{"compound": "tetragonal Mg3Hg2Se5", "space_group": "No. 119", "system": "(100) surface, slab thickness = 4.3 Å", "method": "r²SCAN+rVV10", "electron affinity [eV]": 3.8}
{"compound": "orthorhombic Nb14WPt", "space_group": "No. 65", "system": "neutral niobium monovacancy (VNb) (site 2 of 6), 32-atom supercell", "method": "r2SCAN", "electronic density of states near the Fermi level (within about 0.4 eV) [states/eV per atom]": 0.974}
{"compound": "monoclinic InAuAs2", "space_group": "No. 12", "system": "(010) surface, slab thickness = 7.4 Å", "method": "PBEsol", "electron work function [eV]": 4.5}
{"compound": "palladium", "system": "(311) surface, slab thickness = 10.5 Å", "measured": "Pd (fcc, Fm-3m): mean surface energy = 2.1 J/m²", "method": "HSE06", "remark": "doubtful: it includes the strain energy of another functional's geometry", "γ_surf [J/m²]": 1.5}
{"compound": "orthorhombic Mg5Rh6Sn", "space_group": "No. 65", "system": "(010) surface, slab thickness = 13.1 Å", "method": "r2SCAN", "γ_surf [J/m²]": 1.8}
{"compound": "monoclinic potassium cyanide", "space_group": "No. 9", "system": "(010) surface, slab thickness = 4.4 Å", "method": "LDA", "ionization potential [eV]": 6.7}
{"compound": "Au5Ag4In3", "space_group": "Cm", "system": "neutral Au-on-Ag antisite (next to 3 Ag, 6 Au and 3 In), 36-atom cell", "method": "HSE06", "remark": "doubtful", "electronic density of states near the Fermi level (within about 0.4 eV) [states/eV per atom]": 0.218}
{"compound": "Sc4Pd2CuGa", "space_group": "R-3m", "system": "neutral Pd-on-Sc antisite (8-fold site), 32-atom cell", "method": "r2SCAN", "average displacement of first-nearest-neighbor atoms away from the defect site [Å]": -0.012, "max. displacement of host atoms [Å]": 0.259}
{"compound": "tetragonal TiNb7", "space_group": "No. 139", "system": "(100) surface, slab thickness = 11.5 Å", "method": "PBEsol", "electronic density of states near the Fermi level (within about 0.2 eV) [states/eV per atom]": 1.497}
{"compound": "full-Heusler YPd2Sn", "system": "(110) surface, slab thickness = 4.7 Å", "measured": "bulk YPd2Sn (D0_3 (BiF3 type), Fm-3m): band gap = 0 eV (a metal, no gap)", "method": "HISS", "calculated band gap [eV]": 0.0}
{"compound": "CsKCd2Sb2", "space_group": "P-3m1", "system": "(11-20) surface, 7.2 Å film", "method": "PBEsol", "γ_surf [J/m²]": 0.4}
{"compound": "tetragonal HfMoO4", "space_group": "No. 141", "method": "r2SCAN", "V/N [Å³/atom]": 10}
{"compound": "tetragonal Co4Ni5", "space_group": "No. 139", "system": "(100) surface, slab thickness = 3.7 Å", "method": "HSE06", "electron work function [eV]": 4.3}
{"compound": "triclinic CsHS2O7", "space_group": "No. 2", "system": "phosphorus-on-oxygen substitution (PO) (site 7 of 7), 1 of 28 replaced", "method": "r²SCAN+rVV10", "net spin magnetic moment per cell [μB]": 1, "maximum atom-resolved spin moment [μB]": 0.443}
{"compound": "rhombohedral LaAuGa2", "space_group": "No. 166", "system": "neutral antisite gallium on the gold sublattice (GaAu), 32-atom supercell", "method": "HSE06", "electronic density of states near the Fermi level (within about 0.4 eV) [states/eV per atom]": 0.369}
{"compound": "rhombohedral PtPdAgB", "space_group": "No. 160", "system": "(11-20) surface, slab thickness = 7.7 Å", "method": "r2SCAN", "average distance from each atom to its closest neighbor [Å]": 2.236, "separation of the film's two opposite outermost atomic planes [Å]": 6.251, "closest atom–atom distance [Å]": 2.003}